amorphous InGaZnO4 surface carrying 6.9 × 10¹⁴ OH/cm², band of the Ga-O stretch of OH bonded to Ga (the lower in wavenumber of 2 such; one mode per cell) at the reacting site before the step O-H* + SiMe3(NMe2) → O-SiMe3* + HNMe2, supercell cross-section 1.2 nm² by r2SCAN+rVV10 (remark: not checked against measurements; one small patch, and a learned potential made the glass) -> infrared intensity (per cell, field normal to the surface) 22 km/mol
Si(110) slab with H atoms on the remaining surface sites, band of the Ge-Si stretch of SiH bonded to two Cl and Ge (one mode per cell) at the reacting site after the step SiH2Cl2(g) → SiHCl2* + H* (at two bonded surface atoms (bare Ge and bare Ge)), supercell cross-section 1.3 nm² by GGA-PBEsol (remark: not checked against measurements; the product may have lower forms) -> infrared intensity (per cell, field normal to the surface) 0.1 km/mol
SiO2(101) (α-cristobalite, 4.9 single silanols/nm²), band of the antisymmetric Hf-N stretch of N bonded to two C and Hf (mixed with the rock of CH3 bonded to N; symmetric N-C stretch of CH3 bonded to N; one mode per cell) at the reacting site after the step Zn-O-H* + Hf(NMe2)4 → Zn-O-Hf(NMe2)3* + HNMe2 (earlier: ZnMe2 binds at O-H and loses Me as CH4, then H2O replaces the grafted group's Me with OH, releasing CH4), supercell cross-section 1.6 nm² by r2SCAN+rVV10 (remark: not checked against measurements; the product may have lower forms) -> infrared intensity (per cell, field normal to the surface) 3.9 km/mol
(0001)-oriented β-Si3N4 with 6.0 NH2 and 6.0 NH surface species per nm², band of the Hf-N stretch of NH2 bonded to Hf (mixed with the motion of the slab's own bonds; the higher in wavenumber of 2 such; one mode per cell) at the reacting site before the step N-HfCl(NH2)2* + NH3 → N-Hf(NH2)3* + HCl (earlier: HfCl4 binds at N-H and loses Cl as HCl, then NH3 replaces the grafted group's Cl with NH2, releasing HCl (twice)), supercell cross-section 1.5 nm² by GGA-PBEsol (remark: not checked against measurements; less sure, as it couples to atoms that were held; rough, from few k-points) -> infrared intensity (per cell, summed over both in-plane directions) 77 km/mol
GaN(10-10), with one NH2 on each top Ga and one H on each top N, band of the wag of NH2 bonded to Ga (4 modes per cell) at the reacting site before the step N-H* + HfCl4 → N-HfCl3* + HCl, 1.0 nm² cell by r2SCAN+rVV10 (remark: not checked against measurements) -> infrared intensity (per cell, field normal to the surface) 18 km/mol
Ru(0001), with a quarter layer of O in hcp hollows (2×2), band of the antisymmetric Ru-O stretch of O bonded to Hf and three Ru (2 modes per cell) at the reacting site after the step Hf(NMe2)4 → Hf(NMe2)3* + NMe2*, 1.0 nm² cell by rev-vdW-DF2 (remark: not checked against measurements; the product may have lower forms) -> infrared intensity (per cell, field normal to the surface) 0.8 km/mol
saturated AlN(10-10) with one Al–NH2 bond per topmost Al and one N–H bond per topmost N, band of the antisymmetric N-H stretch of NH2 bonded to Hf (2 modes per cell) at the reacting site before the step N-H* + N-Hf(NH2)3* → (N)2Hf(NH2)2* + NH3 (earlier: HfCl4 binds at N-H and loses Cl as HCl, then NH3 replaces the grafted group's Cl with NH2, releasing HCl (three times)), supercell cross-section 0.9 nm² by GGA-PBEsol (remark: not checked against measurements; another conformer than in r2SCAN+rVV10; rough, from few k-points) -> infrared intensity (per cell, summed over both in-plane directions) 13 km/mol
(001) facet of monoclinic HfO2 hydroxylated to 7.6 bridging OH sites per nm², band of the O-H stretch of hydrogen-bonded OH bonded to two Hf (the 2nd highest in wavenumber of 3 such; one mode per cell) at the reacting site before the step O-H* + (O)2HfCl2* → (O)3HfCl* + HCl (earlier: HfCl4 binds at O-H and loses Cl as HCl, then the grafted group loses Cl as HCl to another O-H; one surface proton had also moved), supercell cross-section 1.1 nm² by rev-vdW-DF2 (remark: not checked against measurements) -> infrared intensity (per cell, field normal to the surface) 2.6 km/mol
uncovered (110) face of molybdenum, band of the antisymmetric deformation of CH3 bonded to two Mo and Pt (mixed with the antisymmetric deformation of CH3 bonded to Pt; the higher in wavenumber of 2 such; one mode per cell) at the reacting site after the step Pt(MeCp)Me3 → Pt(MeCp)Me2* + Me*, supercell cross-section 1.1 nm² by r2SCAN+rVV10 (remark: not checked against measurements; other bonds also changed, which the equation doesn't show; the product may have lower forms) -> infrared intensity (per cell, field normal to the surface) 0.0 km/mol
bare InAs(110), band of the antisymmetric N-C stretch of CH3 bonded to N (one mode per cell) at the reacting site after the step SiMe3(NMe2) → SiMe3* + NMe2*, 1.6 nm² cell by r2SCAN+rVV10 (remark: not checked against measurements; the product may have lower forms) -> infrared intensity (per cell, field normal to the surface) 1.3 km/mol
Si0.5Ge0.5(100), with OH on each dimer's Si and H on its Ge, on alternate sides of the row, band of the antisymmetric deformation of CH3 bonded to N (12 modes per cell) at the reacting site after the step O-H* + Hf(NMe2)4 → O-Hf(NMe2)3* + HNMe2, supercell cross-section 1.2 nm² by GGA-PBEsol (remark: not checked against measurements; one random arrangement of the alloy; the product may have lower forms) -> infrared intensity (per cell, field normal to the surface) 34 km/mol
hydroxylated bixbyite Y2O3(111) surface with 3.1 bridging OH/nm², band of the skeletal bend at Mo bonded to Cl and three O (mixed with the skeletal bend at Y bonded to six O; Y-O stretch of O bonded to Mo and Y; 2 modes per cell) at the reacting site after the step O-H* + MoO2Cl2 → O-MoO2Cl* + HCl, supercell cross-section 1.9 nm² by GGA-PBEsol (remark: not checked against measurements; the product may have lower forms; rough, from few k-points) -> infrared intensity (per cell, summed over both in-plane directions) 35 km/mol
uncovered (111) face of iridium, band of the antisymmetric C-H stretch of CH3 bonded to N (2 modes per cell) at the reacting site before the step NMe2* + H* → HNMe2 (earlier: HNMe2 dissociates at a bond to H), supercell cross-section 1.0 nm² by rev-vdW-DF2 (remark: not checked against measurements) -> infrared intensity (per cell, field normal to the surface) 0.0 km/mol
uncovered (0001) face of cobalt, band of the S-C stretch of CH2 bonded to C and S (one mode per cell) at the reacting site after the step EtSH → SEt* + H* (EtSH dissociates at a bond to H), supercell cross-section 0.8 nm² by rev-vdW-DF2 (remark: not checked against measurements; the product may have lower forms) -> infrared intensity (per cell, field normal to the surface) 0.0 km/mol
(OH + H)/Ge(100)-(2×1) with one pair on every dimer and all pairs oriented alike along the row, band of the Ge-O stretch of OH bonded to Ge (3 modes per cell) at the reacting site before the step O-H* + Hf(NEtMe)4 → O-Hf(NEtMe)3* + HNEtMe, supercell cross-section 1.3 nm² by GGA-PBEsol (remark: not checked against measurements; rough, from few k-points) -> infrared intensity (per cell, summed over both in-plane directions) 110 km/mol
AlAs(110) (clean surface), band of the rock of CH3 bonded to C (the 2nd highest in wavenumber of 3 such; 2 modes per cell) at the reacting site after the step AsH2C(CH3)3(g) → AsHC(CH3)3* + H* (at two bonded surface atoms (bare Al and bare As)), supercell cross-section 1.4 nm² by rev-vdW-DF2 (remark: not checked against measurements; the product may have lower forms) -> infrared intensity (per cell, field normal to the surface) 1.0 km/mol
(-111) facet of monoclinic ZrO2 hydroxylated to 4.5 bridging OH sites per nm², band of the bend of OH bonded to Hf and two Zr (the higher in wavenumber of 2 such; one mode per cell) at the reacting site before the step O-HfCl3* + H2O → O-HfCl2(OH)* + HCl (earlier: HfCl4 binds at O-H and loses Cl as HCl), supercell cross-section 1.3 nm² by r2SCAN+rVV10 (remark: not checked against measurements) -> infrared intensity (per cell, field normal to the surface) 39 km/mol
zinc-blende ZnS(110), with one H2S for each top Zn, a third of them split into SH and H, band of the antisymmetric C-H stretch of CH3 bonded to Si (6 modes per cell) at the reacting site after the step S-H* + SiMe3(NMe2) → S-SiMe3* + HNMe2, 1.2 nm² cell by rev-vdW-DF2 (remark: not checked against measurements; the product may have lower forms) -> infrared intensity (per cell, field normal to the surface) 3.8 km/mol
(11-20)-oriented 4H-SiC with hydrogen surface termination outside the reaction site, band of the Si-H stretch of SiH bonded to three C (the lower in wavenumber of 2 such; one mode per cell) beside the reacting site before the step SiH4(g) → SiH3* + H* (at two bonded surface atoms (bare Si and bare C)), supercell cross-section 1.1 nm² by GGA-PBEsol (remark: not checked against measurements) -> infrared intensity (per cell, field normal to the surface) 24 km/mol
amorphous Al2O3 surface carrying 7.2 × 10¹⁴ OH/cm², band of the bend of OH bonded to Al (mixed with the Al-O stretch of OH bonded to Al; motion of the slab's own bonds; the higher in wavenumber of 2 such; one mode per cell) at the reacting site before the step O-H* + HfCl4 → O-HfCl3* + HCl, supercell cross-section 1.1 nm² by r2SCAN+rVV10 (remark: not checked against measurements; one small patch, and a learned potential made the glass; other bonds also changed, which the equation doesn't show) -> infrared intensity (per cell, field normal to the surface) 2.7 km/mol
uncovered (110) face of tungsten, band of the symmetric W-O stretch of O bonded to C and two W (one mode per cell) at the reacting site after the step Ru(dmbd)(CO)3 → Ru(dmbd)(CO)2* + CO* (dmbd = 2,3-dimethylbutadiene), supercell cross-section 1.1 nm² by GGA-PBEsol (remark: not checked against measurements; the product may have lower forms) -> infrared intensity (per cell, field normal to the surface) 1.6 km/mol